Calculated properties

Within r²SCAN, an In atom (bonded to 5 O and 1 H; to 5 O without the defect; 2.26 Å from the defect) at interstitial H (charge -1; as H on metal; nearest metals Zn at 1.6 Å, In at 2.3 Å, In at 2.6 Å, Zn at 3.7 Å and Ga at 3.7 Å) in amorphous In-Ga-Zn-O (In:Ga:Zn = 3:1:1) (remark: not checked against measurements; a learned potential made the glass; usually not the lowest form at this charge; includes a lasting rearrangement of the glass; without the cell's charged background, about 0.2 eV higher per unit of positive charge; with the core hole its sign may differ) is found to have an initial-state In 1s core-level binding energy shift relative to the In average in the defect-free film of 0.52 eV and an initial-state In 1s core-level binding energy shift relative to the same atom in the defect-free structure of 0.11 eV.

Within r²SCAN, an In atom (neighbours O at 2.02, 2.14, 2.19, 2.22 and 2.26 Å; nearest metal In at 3.18 Å) in amorphous InGaO_x (In/Ga = 3/1) (undefected host, quenched structure no. 6) (remark: not checked against measurements; a learned potential made the glass) is found to have an initial-state In 1s core-level binding energy shift relative to the In average in the defect-free film of 0.38 eV.

Within r²SCAN, an In atom (bonded to 4 O and 1 H; to 5 O without the defect; 1.99 Å from the defect) at an O vacancy with one H 3.7 Å away (charge -1; as H on metal; the missing O was bonded to 3 In; the metals nearest to the vacant site are In at 1.9 Å, In at 2.0 Å, In at 2.4 Å, In at 2.7 Å and Zn at 4.0 Å) in amorphous In-Zn oxide (In:Zn = 5:1) (remark: not checked against measurements; a learned potential made the glass; the structure isn't a minimum in HSE06; it may ionize in a larger cell; metals trap two of the electrons, and in HSE06 such forms are almost never as stable as charge +1; without the cell's charged background, about 0.2 eV higher per unit of positive charge; with the core hole its sign may differ) is found to have an initial-state In 1s core-level binding energy shift relative to the In average in the defect-free film of 0.40 eV and an initial-state In 1s core-level binding energy shift relative to the same atom in the defect-free structure of 0.34 eV.

Within r²SCAN, an In atom (neighbours O at 2.11, 2.15, 2.21 and 2.32 Å; H at 1.80 Å; nearest metal Zn at 3.01 Å; 1.8 Å from the defect) at an O vacancy holding two H (charge 0; as two H on metals; the missing O was bonded to 1 In and 3 Zn; nearest metals Zn at 1.9 Å, Zn at 2.0 Å, In at 2.1 Å, Zn at 2.7 Å and Zn at 2.9 Å) in amorphous InZnO_x (In/Zn = 1/2) (remark: not checked against measurements; a learned potential made the glass; with the core hole its sign may differ) is found to have an initial-state In 1s core-level binding energy shift relative to the In average in the defect-free film of 0.28 eV and an initial-state In 1s core-level binding energy shift relative to the same atom in the defect-free structure of -0.21 eV.

An In atom (bonded to 6 O; 3.95 Å from the defect) at two interstitial H from a split H2 (charge 0; as one H on metal and a hydroxyl; the metals nearest to either H are Zn at 1.6 Å, In at 2.7 Å, In at 2.8 Å, Zn at 2.8 Å and In at 3.1 Å) in amorphous In-Ga-Zn-O (In:Ga:Zn = 2:1:2) was studied in r²SCAN (remark: not checked against measurements; a learned potential made the glass; with the core hole its sign may differ), where its initial-state In 1s core-level binding energy shift relative to the In average in the defect-free film equals -0.45 eV and its initial-state In 1s core-level binding energy shift relative to the same atom in the defect-free structure equals 0.09 eV.

Within r²SCAN, an In atom (bonded to 5 O; 3.59 Å from the defect) at interstitial H (charge -1; as a hydroxyl; nearest metals In at 2.6 Å, In at 2.7 Å, In at 3.2 Å, In at 3.2 Å and In at 3.4 Å) in amorphous InZnO_x (In/Zn = 1/1) (remark: not checked against measurements; a learned potential made the glass; it may ionize in a larger cell; metals trap two of the electrons, and in HSE06 such forms are almost never as stable as charge +1; without the cell's charged background, about 0.2 eV higher per unit of positive charge; with the core hole its sign may differ) is found to have an initial-state In 1s core-level binding energy shift relative to the In average in the defect-free film of -0.13 eV and an initial-state In 1s core-level binding energy shift relative to the same atom in the defect-free structure of 0.04 eV.

An In atom (bonded to 5 O; to 6 O without the defect; 2.41 Å from the defect) at an O vacancy (charge +2; the missing O was bonded to 4 In; nearest metals In at 2.3 Å, In at 2.4 Å, In at 2.4 Å, Zn at 2.8 Å and In at 3.3 Å) in amorphous In-Ga-Zn oxide (In:Ga:Zn = 1:1:2) was studied in r²SCAN (remark: not checked against measurements; a learned potential made the glass; includes a lasting rearrangement of the glass; without the cell's charged background, about 0.2 eV higher per unit of positive charge; with the core hole its sign may differ), where its initial-state In 1s core-level binding energy shift relative to the In average in the defect-free film equals 0.05 eV and its initial-state In 1s core-level binding energy shift relative to the same atom in the defect-free structure equals 0.37 eV.

An In atom (bonded to 6 O; 3.90 Å from the defect) at an O vacancy (charge +2; the missing O was bonded to 1 In and 3 Zn; nearest metals Zn at 1.9 Å, Zn at 2.1 Å, In at 2.5 Å, Zn at 2.6 Å and Zn at 3.1 Å) in amorphous In-Ga-Zn-O (In:Ga:Zn = 2:1:3) was studied in r²SCAN (remark: not checked against measurements; a learned potential made the glass; without the cell's charged background, about 0.2 eV higher per unit of positive charge; with the core hole its sign may differ), where its initial-state In 1s core-level binding energy shift relative to the In average in the defect-free film equals 0.17 eV and its initial-state In 1s core-level binding energy shift relative to the same atom in the defect-free structure equals 0.11 eV.

Within r²SCAN, an In atom (bonded to 4 O; 3.12 Å from the defect) at interstitial H (charge -1; as H on metal; nearest metals In at 1.7 Å, In at 2.3 Å, Ga at 3.0 Å, In at 3.1 Å and Ga at 3.1 Å) in amorphous InGaO_x (In/Ga = 1/2) (remark: not checked against measurements; a learned potential made the glass; usually not the lowest form at this charge; without the cell's charged background, about 0.2 eV higher per unit of positive charge; with the core hole its sign may differ) is found to have an initial-state In 1s core-level binding energy shift relative to the In average in the defect-free film of 0.40 eV and an initial-state In 1s core-level binding energy shift relative to the same atom in the defect-free structure of 0.06 eV.

An In atom (bonded to 6 O; to 5 O without the defect; 2.07 Å from the defect) at an O vacancy (charge +2; the missing O was bonded to 3 In and 1 Ga; nearest metals Ga at 1.8 Å, In at 2.1 Å, In at 2.1 Å, In at 2.6 Å and Ga at 3.8 Å) in amorphous InGaO_x (In/Ga = 2/1) was studied in r²SCAN (remark: not checked against measurements; a learned potential made the glass; includes a lasting rearrangement of the glass; without the cell's charged background, about 0.2 eV higher per unit of positive charge; with the core hole its sign may differ), where its initial-state In 1s core-level binding energy shift relative to the In average in the defect-free film equals -0.04 eV and its initial-state In 1s core-level binding energy shift relative to the same atom in the defect-free structure equals -0.09 eV.

Within r²SCAN, an In atom (bonded to 5 O; 3.51 Å from the defect) at an O vacancy holding two H (charge 0; as two H on metals; the missing O was bonded to 1 In and 2 Zn; nearest metals Zn at 2.0 Å, In at 2.1 Å, Zn at 2.3 Å, In at 3.4 Å and In at 3.4 Å) in amorphous InZnO_x (In/Zn = 2/1) (remark: not checked against measurements; a learned potential made the glass; with the core hole its sign may differ) is found to have an initial-state In 1s core-level binding energy shift relative to the In average in the defect-free film of -0.05 eV and an initial-state In 1s core-level binding energy shift relative to the same atom in the defect-free structure of -0.41 eV.

Within r²SCAN, an In atom (bonded to 5 O; 3.53 Å from the defect) at an O vacancy (charge 0; the missing O was bonded to 2 In and 1 Ga; nearest metals Ga at 1.5 Å, In at 1.6 Å, In at 2.3 Å, In at 3.2 Å and In at 3.5 Å) in amorphous In-Ga-Zn oxide (In:Ga:Zn = 10:1:1) (remark: not checked against measurements; a learned potential made the glass; with the core hole its sign may differ) is found to have an initial-state In 1s core-level binding energy shift relative to the In average in the defect-free film of 0.05 eV and an initial-state In 1s core-level binding energy shift relative to the same atom in the defect-free structure of 0.00 eV.